Calculated properties

Within r²SCAN, YbReSi₂O₇ (C2, no. 5) is found to have a computed E_g of 0.28 eV.
Ba₂Sr (Immm, no. 71) was studied in r²SCAN, where its computed E_g equals 0.00 eV.
Sr2CaIn2As4 (C2/m) was studied in HSE, where its computed E_g equals 0.73 eV.
Within HSE, Cm(OH)₂Br (P2₁/m, no. 11) is found to have a computed E_g of 5.48 eV.
Within GW (G0W0@r²SCAN), NiMnF6 (R-3) is found to have a computed E_g of 3.82 eV.
Cs3MgZn2F9 (P-3m1) was studied in r²SCAN, where its computed E_g equals 5.63 eV.
Fr₂ZrI₆ (Fm-3m, no. 225) was studied in HSE, where its computed E_g equals 2.64 eV.
Ba₂NiP₂ (C2/m, no. 12) was studied in HSE, where its computed E_g equals 0.00 eV.
Within HSE, TlRuCl₆ (R-3m, no. 166) is found to have a computed E_g of 1.50 eV.
AgC3O2N4H3 (P-1) was studied in GW (G0W0@r²SCAN), where its computed E_g equals 5.65 eV.
PbTcO₄Br (C2/m, no. 12) was studied in HSE, where its computed E_g equals 2.67 eV.
Within HSE, CsBiBeS₃ (P2₁/m, no. 11) is found to have a computed E_g of 2.59 eV.
Within r²SCAN+rVV10, FeN2Se2 (C2/m) is found to have a computed E_g of 0.00 eV.
Within HSE, LaSAt (R-3m, no. 166) is found to have a computed E_g of 3.11 eV.
Within HSE, RaCoF₆ (P-1, no. 2) is found to have a computed E_g of 3.78 eV.
Within HSE, K₂MnI₂Cl₂ (C2/m, no. 12) is found to have a computed E_g of 4.53 eV.
Within r²SCAN, VPd₂Au₂ (I4/mmm, no. 139) is found to have a computed E_g of 0.00 eV.
Sr₃Cu₂O₄F₂ (I4/mmm, no. 139) was studied in HSE, where its computed E_g equals 2.57 eV.
Within HSE, BaCu2AlS4 (I222) is found to have a computed E_g of 0.82 eV.
K₃Nd₂SmSe₆ (C2/m, no. 12) was studied in HSE (remark: 4f levels left out), where its computed E_g equals 2.63 eV.
Within HSE, Cs₂CrI₂Cl₂ (Cmce, no. 64) is found to have a computed E_g of 3.32 eV.
Within HSE, Fr₂TlAuCl₆ (Fm-3m, no. 225) is found to have a computed E_g of 0.00 eV.
Sc₃InN₂ (P6₃/mmc, no. 194) was studied in HSE, where its computed E_g equals 0.00 eV.
TbCu₄Ag (F-43m, no. 216) was studied in r²SCAN (remark: 4f levels left out), where its computed E_g equals 0.00 eV.
Within HSE, C₁₅H₁₈O₅S₂ (Cc, no. 9) is found to have a computed E_g of 4.88 eV.
CsCoPdF₆ (Imma, no. 74) was studied in HSE, where its computed E_g equals 1.94 eV.
Within HSE, C₈H₇N₃O₃S (P-1, no. 2) is found to have a computed E_g of 4.07 eV.
Within HSE, Na₂PaHfSe₄ (P2/m, no. 10) is found to have a computed E_g of 0.00 eV.
Within r²SCAN+rVV10, Rb₃Cu₂Br₅Cl₂ (I4/mmm, no. 139) is found to have a computed E_g of 0.00 eV.
Within HSE, AcHF₄ (Cmcm, no. 63) is found to have a computed E_g of 9.27 eV.
Within GW (G0W0@r²SCAN), chalcopyrite MgGeAs₂ is found to have a computed E_g of 1.70 eV.
Within r²SCAN+U, NaLi₂PuCl₈ (P-1, no. 2) is found to have a computed E_g of 0.57 eV.